DFT results

monoclinic CuRuCo4Ni4 [P2/m, monoclinic]
functional: r²SCAN
density: 9.520 g/cm³
mean distance to the nearest neighbour: 2.455 Å
lattice constant a: 4.354 Å
lattice constant b: 2.482 Å
lattice constant c: 10.36 Å
β of the conventional cell: 98.19 °

cubic Zr3SiC [Pm-3m, cubic]
functional: HSE06
remark: doubtful: it includes the strain energy of another functional's geometry
energy of formation: -0.5 eV/atom

cubic LiTaPtZn [F-43m, cubic]
functional: LDA
mean electron mass: 0.32 m_e

InNbO4 [F-43m]
functional: GW (G0W0 from HSE06)
calculated band gap: 7.1 eV

Al2In2P2AsSb [P1]
functional: PBEsol
energy of formation: -0.3 eV/atom

tetragonal Ba3CdN2O [P4/mmm, tetragonal], in the unit cell of Ba3CoN2O
functional: HSE06
remark: without LO-TO splitting
top optical phonon: 631 cm-1

rhombohedral LaSr4 [R-3m, rhombohedral]
functional: PBEsol
remark: doubtful
resistivity from phonons at 300 K (in the basal plane): 69.28 μΩ cm
resistivity from phonons at 300 K (along c): 130.1 μΩ cm
electron-phonon coupling constant λ: 0.246
electrons' mean free path at 300 K: 5.842 nm

Ba2PdAuP2 [P-6m2], at 4 GPa
functional: HSE06
remark: doubtful: the average over energy may be far from the value at the Fermi level itself, and can even change the other way
density of states within about 0.2 eV of the Fermi level: 0.167 states/eV per atom